When a neutral Co-on-Pt antisite in PdPtCo2Ge2 (P4mm) (24-atom cell) is calculated with WC, the DOS near EF (about ±0.4 eV) is 0.989 states/eV per atom, the electron spin polarization in an energy window around EF is -51.67 %, the cell spin magnetic moment is 6.037 Bohr magnetons and the maximum local spin moment is 0.974 Bohr magnetons. When tetragonal Ag4 Cu1 Mg5 (P4/mmm, No. 123) is calculated with BEEF-vdW, the DOS near EF (about ±0.4 eV) is 0.280 states/eV per atom. We ran r2SCAN on a Sn dopant on a Sb site (SnSb) (site 1 of 3) in tetragonal Ag1 Ba2 Sb4 Zn3 (P-4m2, No. 115) (12.5% Sn-doped) (remark: doubtful) and found that its DOS near EF (about ±0.4 eV) is 0.234 states/eV per atom. When an Ag dopant on a Ga site (AgGa) in chromium gallium carbide MAX phase (P63/mmc, No. 194) (sublattice concentration 1/8) is calculated with LDA, the DOS near EF (about ±0.4 eV) is 0.873 states/eV per atom. When a neutral Se vacancy (VSe) (site 1 of 5) in trigonal Se5 Sn1 Te5 Zr4 (P3m1, No. 156) (45-atom host supercell) is calculated with r2SCAN+D3(BJ), the DOS near EF (about ±0.4 eV) is 0.329 states/eV per atom. When a S dopant on a Sb site (SSb) in orthorhombic In4 N2 P1 Sb1 (Amm2, No. 38) (sublattice concentration 1/4) is calculated with BLYP, the DOS near EF (about ±0.4 eV) is 0.165 states/eV per atom. When As substituting for Ge (site 1 of 4) in Zr5Ti5Ge6 (Amm2) (1 in 12) is calculated with PBEsol, the DOS near EF (about ±0.4 eV) is 0.643 states/eV per atom. When tetragonal Ba1 P2 Rh2 (I4/mmm, No. 139) is calculated with PBEsol, the DOS near EF (about ±0.4 eV) is 0.627 states/eV per atom. When trigonal Pt1 S2 Sn1 Te2 (P3m1, No. 156) is calculated with LDA, the DOS near EF (about ±0.4 eV) is 0.311 states/eV per atom. We ran r2SCAN on neutral H at an interstitial site (H_i) in rhombohedral Al1 Ba1 Cu1 Zn1 (R3m, No. 160) (32-atom host supercell) and found that its DOS near EF (about ±0.4 eV) is 0.458 states/eV per atom. When C substituting for N (next to 4 Sc and 2 Zr) in Sc3ZrN4 (Cmmm) (1 in 16) is calculated with HSE06, the DOS near EF (about ±0.4 eV) is 0.114 states/eV per atom. When In substituting for Mg in Mg4LaY (F-43m) (1 in 32) is calculated with r2SCAN+SOC, the DOS near EF (about ±0.4 eV) is 0.920 states/eV per atom. When a neutral Al vacancy (VAl) (2-fold site) in tetragonal Al5 Co1 (I4/mcm, No. 140) (24-atom host supercell) is calculated with OFR2, the DOS near EF (about ±0.4 eV) is 0.418 states/eV per atom. When an Au dopant on a Rh site (AuRh) in cubic Ir1 Rh3 (Pm-3m, No. 221) (sublattice concentration 1/24) is calculated with PBEsol, the DOS near EF (about ±0.4 eV) is 1.251 states/eV per atom. When a neutral Ru-on-Rh antisite defect (RuRh) in tetragonal Ga3 Rh2 Ru1 (P4/mmm, No. 123) (24-atom host supercell) is calculated with TM, the DOS near EF (about ±0.4 eV) is 0.375 states/eV per atom. When an Au dopant on a Si site (AuSi) in trigonal TaSi2 (tantalum disilicide) (P3212, No. 153) (sublattice concentration 1/18) is calculated with mBEEF, the DOS near EF (about ±0.4 eV) is 0.274 states/eV per atom. When a B dopant on a C site (BC) (site 3 of 3) in rhombohedral C3 Nb1 Ta1 W2 (R3m, No. 160) (sublattice concentration 1/12) is calculated with SOGGA, the DOS near EF (about ±0.4 eV) is 0.426 states/eV per atom. We ran LDA on a Co dopant on a Ti site (CoTi) in 1T-titanium(IV) selenide (sublattice concentration 1/9) and found that its DOS near EF (about ±0.4 eV) is 0.378 states/eV per atom. When a Mo dopant on a Ru site (MoRu) in tetragonal O6 Ru2 Zn1 (P42/mnm, No. 136) (sublattice concentration 1/8) is calculated with r2SCAN+SOC (remark: doubtful: the average over energy may be far from the value at the Fermi level itself, and can even change the other way), the DOS near EF (about ±0.4 eV) is 0.517 states/eV per atom. We ran r2SCAN on tetragonal Cr2 Fe1 Ga1 N1 (P4/mmm, No. 123) and found that its DOS near EF (about ±0.4 eV) is 0.706 states/eV per atom, its electron spin polarization in an energy window around EF is -4.54 % and its maximum local spin moment is 2.432 Bohr magnetons. When a Zn dopant on a Cu site (ZnCu) in trigonal Al6 Cu1 Ni3 (P3m1, No. 156) (sublattice concentration 1/4) is calculated with PBEsol, the DOS near EF (about ±0.4 eV) is 0.222 states/eV per atom. We ran PBEsol on a Ni dopant on a Pd site (NiPd) (next to 2 Mg and 10 Pd) in rhombohedral Mg1 Pd5 (R32, No. 155) (sublattice concentration 1/20) and found that its DOS near EF (about ±0.4 eV) is 1.250 states/eV per atom, its electron spin polarization in an energy window around EF is -9.97 %, its cell spin magnetic moment is 1.725 Bohr magnetons and its maximum local spin moment is 0.661 Bohr magnetons. When a Ru dopant on a Co site (RuCo) in cubic Al2 Co1 Rh1 (Fm-3m, No. 225) (sublattice concentration 1/8) is calculated with r2SCAN, the DOS near EF (about ±0.4 eV) is 0.301 states/eV per atom. We ran r2SCAN on a Si dopant on an Al site (SiAl) (next to 6 Ag and 4 Al) in monoclinic Ag7 Al5 Y1 (C2, No. 5) (sublattice concentration 1/10) and found that its DOS near EF (about ±0.4 eV) is 0.274 states/eV per atom. We ran SOGGA on Ti5Pd (P4/mmm) and found that its DOS near EF (about ±0.4 eV) is 1.311 states/eV per atom. When a neutral Sn interstitial in NbSnPtS6 (P3m1) (36-atom cell) is calculated with r2SCAN, the DOS near EF (about ±0.4 eV) is 0.225 states/eV per atom. When orthorhombic Ge1 Mo1 Pt2 Si2 (Pmc21, No. 26) is calculated with r2SCAN+D3(BJ)-ATM+SOC, the DOS near EF (about ±0.4 eV) is 0.223 states/eV per atom. When a neutral Ba-on-Sr antisite in Ba2SrCa (F-43m) (32-atom cell) is calculated with HSE06, the DOS near EF (about ±0.4 eV) is 1.225 states/eV per atom. When a neutral Pt vacancy (Vac_Pt) in tetragonal Ga1 Pt1 V1 (I4mm, No. 107) (27-atom host supercell) is calculated with r2SCAN+SOC, the DOS near EF (about ±0.4 eV) is 0.658 states/eV per atom. We ran HSE06 on AmP (Fm-3m) and found that its DOS near EF (about ±0.4 eV) is 0.911 states/eV per atom, its electron spin polarization in an energy window around EF is 90.17 % and its maximum local spin moment is 5.952 Bohr magnetons. When a Cu dopant on an Ir site (CuIr) in monoclinic Ir1 Zr3 (C2, No. 5) (sublattice concentration 1/8) is calculated with r2SCAN, the DOS near EF (about ±0.4 eV) is 1.083 states/eV per atom. We ran AM05 on MoSi2-type Cr2Al and found that its DOS near EF (about ±0.4 eV) is 0.796 states/eV per atom.